Computed values

Task: estimate the DD-r2SCAN result for C on N's site in h-BN [P63/mmc] (net spin 0 μB at charge +1 and 1 μB at charge 0).
Answer: (+/0) level relative to the valence band maximum 0.40 eV and donor ionization energy (+/0) 6.33 eV

Task: estimate the DFT-r2SCAN result for O_{i} in bixbyite diindium trioxide (charge -2, C3 symmetry, local vibrational mode: the 2nd highest of 3, mostly of atoms other than the defect's O) (remark: its lab check passed, but had no case like this).
Answer: harmonic wavenumber shift Δν on substituting ¹⁸O for ¹⁶O at the defect's oxygen site -0.8 1/cm

Task: estimate the optB88-vdW on rev-vdW-DF2 geometries result for an ordered monolayer of the carboxylic acid C13H23F3O2 (R-COOH → RCOO* + ½ H2, R = 12,12,12-trifluorododecyl) on bare Ni(111) (3.21 molecules per nm², 1 per cell) (remark: not checked against measurements).
Answer: ΔE_rxn per molecule (vs uncoated surface + gas, negative if favourable) -2.30 eV

Q: What does RPBE//r2SCAN+rVV10 give for the reaction GeH3C4H9(g) → GeH2C4H9* + H* (dissociative adsorption) at neighbouring atoms of two dimers in one row (bare Si and bare Si) on clean Si(001)-2×1 (2.36 nm² cell) (remark: not checked against measurements; a state with two lone dangling bonds may have a lower, spin-polarized form)?
A: The reaction energy relative to the separated reactants is -1.31 eV.

Task: estimate the rev-vdW-DF2 result for Zr(N(CH3)2)2Cp adsorbed on Al-terminated D023-ZrAl3(110) (remark: this method missed its lab check).
Answer: E_form using solid Zr and CH4, NH3 and H2 gases as references 5.12 eV

Q: What does HISS give for the B_Si–H complex near the Si(001)/HfO2 interface (interface 1 (HfO2 on the upper Si(001) face), 3.1 Å into the Si) (remark: one site in one model; one charge is only metastable; the passivant doesn't stay bonded at the defect; its depth differs with its charge; the same calculation in HSE06 missed its lab check)?
A: The thermodynamic transition level ε(0/-1) relative to the Si valence band maximum is 1.89 eV and the thermodynamic transition level ε(0/-2) relative to the Si valence band maximum is 1.90 eV.

Task: estimate the RPBE//r2SCAN+rVV10 result for the removal of one surface atom as PdF2(g) on Pd(111) + 30.5 F/nm² (adsorbed on the bare surface) (0.79 nm² supercell) (remark: not checked against measurements; a rebuilt layer, which a real surface needn't reach; an upper bound; its electronic state is in doubt).
Answer: removal energy of the most easily removed site found, with surface species providing any ligands 1.89 eV

Q: What does ωB97X-D3(BJ) give for the insertion reaction SiH(CH3)3 + SiHCl → CH3SiH(CH3)SiHClCH3 in the gas phase?
A: The entropy of reaction at 298 K and 1 bar is -153.1 J/(mol K) and the zero-point vibrational energy contribution to the heat of reaction is 10.5 kJ mol⁻¹.